DFT results

* amorphous InGaZnO4 generated with a cooling rate of 270 K/ps, O atom (neighbours Ga at 1.86 Å (which has 4 O), Ga at 1.93 Å (3 O), Zn at 2.06 Å (5 O), In at 2.51 Å (5 O); 2.58 Å from the defect) at an O vacancy holding one H (charge +1; as H on metal; the missing O was bonded to 2 In, 1 Ga and 1 Zn; nearest metals Ga at 1.8 Å, Zn at 2.2 Å, In at 2.6 Å, In at 2.8 Å and Ga at 3.3 Å): r2SCAN ΔSCF (remark: not checked against measurements; a learned potential made the glass; without the cell's charged background, about 0.2 eV higher per unit of positive charge) O 1s binding energy relative to the average for oxygen in the defect-free film 0.40 eV